Calculations on an ordered monolayer of the sulfonic acid C12H26O3S (R-SO3H → RSO3* + ½ H2, R = dodecyl) on bare Ta(110) substrate (grafting density 4.35 molecules/nm², 1 per simulation cell) with BEEF-vdW on rev-vdW-DF2 geometries (remark: this kind of calculation missed its lab check; such changes were mostly too negative; its size may be too small, as electrons can leak through the layer) yield a work function shift relative to the uncoated surface of -3.23 eV.

Calculations on a regular Si-O bond near the interface of the (100) face of orthorhombic Hf₀.₅Zr₀.₅O₂ on amorphous SiO₂ (0.1 Å into the amorphous SiO2 from interface 2, total charge 0, reaction: among the atoms of Si-O + H2, a step that breaks Si-O and H-H and forms Zr-O, Si-H and O-H) with r2SCAN+rVV10 (remark: one path at one site in one model; a more direct path may be much lower; not checked against measurements) yield an Ea,fwd of 2.63 eV and an energy of the transition state relative to the final state of 0.75 eV.

Calculations on Mn diffusion along the coincidence interface of Cu(001) with TiN(001) (near-coincidence 13:9 cell, rotated through 33.7°, TiN layer under 1.5% and 1.5% in-plane strain) with DFT (PBEsol) (remark: the same calculation in r2SCAN missed its lab check; an idealized interface) yield an energy of Mn in the substitutional position above its ground-state configuration there of 0.00 eV, an excess energy of the Mn_Cu–V_Cu defect complex over the most favorable Mn state there of 0.29 eV and an energy of interstitial or interstitialcy Mn above the most favourable Mn configuration there of 0.47 eV.

Calculations on the reaction Zr* + 4 F* + 3 Sn(acac)2(g) → Zr vacancy + ZrF(acac)3(g) + 3 SnF(acac)(g) at a top Zr atom (originally bonded to 6 F) on amorphous ZrF₄ (surface unit cell of 1.39 nm²) with HSE06-D3(BJ)//r2SCAN+rVV10 (remark: r2SCAN+rVV10 missed its lab check on which materials etch; one site of one small amorphous model) yield an overall ΔE per removed atom of 1.91 eV.

With r2SCAN on HSE06 geometries, we obtain for Na at the Al position in corundum (Al₂O₃) (charge 0, spin 1, about C1 symmetry, nucleus: Al with 6 O at 1.81 to 2.02 Å, 1.88 Å from the atom with the most spin, mean of 2 alike) (remark: the isotropic part lacks core polarization) an isotropic component of the aluminum-27 hyperfine interaction of -10.9 MHz and a ²⁷Al anisotropic hyperfine constant b (A∥ = a + 2b) of 0.35 MHz.

With r2SCAN meta-GGA, we obtain for the 10 non-hydroxyl O atoms (those within 4 Å of the defect) at interstitial H (charge -1; as a hydroxyl; nearest metals In at 2.6 Å, In at 2.7 Å, In at 2.9 Å, In at 3.2 Å and In at 3.2 Å) in amorphous In2O3 (remark: not checked against measurements; a learned potential made the glass; metals trap two of the electrons, and in HSE06 such forms are almost never as stable as charge +1; includes a lasting rearrangement of the glass; without the cell's charged background, about 0.2 eV higher per unit of positive charge) an average initial-state O 1s BE shift vs. the same atoms in the defect-free cell of 0.19 eV.

Calculations on a vacuum-separated HfO₂ (010) slab containing 6 cation planes and constructed from the non-centrosymmetric orthorhombic structure (space group Pca2_1) (polar axis c, 2×1 cell, bare, doped with 2 Al for Hf and 1 O vacancy per 53 Å² cell, dopants in the second cation layer at the face with the higher vacuum level before doping) with PBEsol on r2SCAN+rVV10 geometries (remark: not checked against measurements) yield an E_sol(Al) w.r.t. α-Al₂O₃ and monoclinic HfO₂ of 0.506 eV per Al and a doping-induced change in the work function difference between faces (initially higher vacuum-level face minus initially lower) of -0.38 eV.

Calculations on a freestanding nanowire (growth direction [10-10], diameter 0.42 nm) of Ti (#194) (4 atoms per unit cell, T = 300 K, transport along the wire axis) with PBEsol on rescaled r2SCAN geometries (remark: not checked against measurements) yield a ballistic conductance of 3.85 G₀, a conductance per unit cross-section in the ballistic limit of 2.24 ×10¹⁵ S/m², an area-normalized ballistic conductance relative to bulk of 3.56, a (σ/τ)/(σ/τ)_bulk at equal constant τ of 3.51 and a majority-spin ballistic conductance fraction G_maj/(G_maj + G_min) of 48 %.

Calculations on vacancy-mediated Sb diffusion in Mo (#229) (substituting for Mo, as a complex with a vacant Mo site) with r2SCAN meta-GGA (remark: not checked against measurements) yield a 3D migration barrier of 1.87 eV, a highest transition-state energy among the impurity hops, referenced to the ground-state impurity–vacancy complex of 0.65 eV and a vacancy–solute binding energy, positive for attraction of 0.73 eV.

With r2SCAN meta-GGA, we obtain for a Ga atom (bonded to 5 O; 2.02 Å from the defect) at an O vacancy (charge +2; the missing O was bonded to 2 Ga and 1 Zn; nearest metals Ga at 2.0 Å, Zn at 2.2 Å, Ga at 2.2 Å, Ga at 2.9 Å and Ga at 2.9 Å) in amorphous InGaZnO_x (In/Ga/Zn molar ratio 1/3/2) (remark: such values missed their lab check; a learned potential made the glass) a ⁷¹Ga quadrupole coupling constant (C_Q) of -15.7 MHz and an electric-field-gradient (EFG) asymmetry η of 0.75.

Calculations on the N-Li pair (N_{O}–Liᵢ) in quartz (SiO₂) (#154) (defect charge +1, electron spin 1/2, point symmetry ~C1) with HSE06 hybrid DFT yield a total net spin on lithium atoms of 0.00 electrons, a total net spin on nitrogen atoms of 0.87 electrons, a total net spin on oxygen atoms of 0.11 electrons and a total net spin on silicon atoms of 0.01 electrons.

Calculations on the surface step Si(CH₃)(CHCH₂)* → SiCH₃* + CH₂CH* on aluminum/copper-terminated η2-CuAl(001), cell axes b < c < a with harmonic transition-state theory on RPBE//rev-vdW-DF2 yield a log10 of the forward rate coefficient in s⁻¹ at 200 °C of 3.3, a log10 of the forward rate coefficient in s⁻¹ at 300 °C of 5.2, a log10 of the forward rate coefficient in s⁻¹ at 400 °C of 6.5 and a log10 of the reverse rate constant in s⁻¹ at 300 °C, per site at unit coverages of 5.6.